r²SCAN with a full core hole gives an O atom (neighbours Ga at 1.85 Å (which has 4 O), In at 2.06 Å (5 O), In at 2.26 Å (5 O); 3.21 Å from the defect) at an O vacancy (charge 0; the missing O was bonded to 3 In and 1 Zn; nearest metals Zn at 1.7 Å, In at 1.8 Å, In at 2.6 Å, In at 3.1 Å and In at 3.3 Å) in a-InGaZnO4 obtained at a quenching rate of 3 K ps⁻¹ (broadening = 1 eV, energy calibrated to expt. ZnO peak) (remark: such values missed their lab check; a learned potential made the glass) a leading-edge position of the O K-edge XAS at σ_abs = 0.25 Mb of 531.22 eV, a centre of gravity of the oxygen K-edge X-ray absorption spectrum over 528–548 eV of 538.26 eV, a position of the 1st of 2 absorption peaks at the O K edge of 533.6 eV and a photon energy of O K-edge absorption peak 2 of 2 of 536.9 eV.
r²SCAN with half a core hole predicts that an O atom (neighbours Ga at 1.88 Å (which has 4 O), Ga at 1.95 Å (3 O), Zn at 2.01 Å (5 O), In at 2.32 Å (5 O); 2.52 Å from the defect) at an O vacancy (charge 0; the missing O was bonded to 2 In, 1 Ga and 1 Zn; nearest metals Zn at 1.5 Å, Ga at 1.7 Å, In at 2.2 Å, In at 2.7 Å and In at 3.2 Å) in amorphous In-Ga-Zn-O (In:Ga:Zn = 3:2:1) (broadening = 1 eV, energy calibrated to expt. ZnO peak) (remark: such values missed their lab check; a learned potential made the glass) has a leading-edge position of the O K-edge XAS at σ_abs = 0.25 Mb of 531.73 eV, a centre of gravity of the oxygen K-edge X-ray absorption spectrum over 528–548 eV of 538.89 eV, a position of the 1st of 2 absorption peaks at the O K edge of 536.0 eV and a photon energy of O K-edge absorption peak 2 of 2 of 540.0 eV.